Simulation summary

When hexagonal MoW2TaN4 (space group No. 187) is calculated with r2SCAN+SOC (remark: doubtful: it includes the strain energy of another functional's geometry), the formation enthalpy is -0.5 eV atom⁻¹.
We ran hybrid DFT (HSE06) on orthorhombic Sc2Zr6Si (space group No. 71) and found that its formation enthalpy is -0.1 eV atom⁻¹.
We ran DFT (LDA) on Hg3TeSe2 (space group Pm) (remark: doubtful: it includes the strain energy of another functional's geometry) and found that its formation enthalpy is -0.2 eV atom⁻¹.
When trigonal BiInAu2Sn (space group No. 156) is calculated with DFT (r2SCAN), the formation enthalpy is 0.0 eV atom⁻¹.
When Ba3Sc4O9 (space group R-3m) is calculated with DFT (r2SCAN), the formation enthalpy is -3.5 eV atom⁻¹.
We ran hybrid DFT (HSE06) on tetragonal AlCu3Co (space group No. 107) (remark: doubtful: it includes the strain energy of another functional's geometry) and found that its formation enthalpy is 0.0 eV atom⁻¹.
When orthorhombic GeO2 (germanium dioxide) (space group No. 33) is calculated with hybrid DFT (HSE06), the formation enthalpy is -1.7 eV atom⁻¹. In experiments on GeO2 (amorphous), the formation enthalpy is -128.3 kcal/mol, or -1.855 eV/atom (298 K, glass).
We ran DFT (r2SCAN) on monoclinic Pt3RuZr4Ge4 (space group No. 6) and found that its formation enthalpy is -1.0 eV atom⁻¹.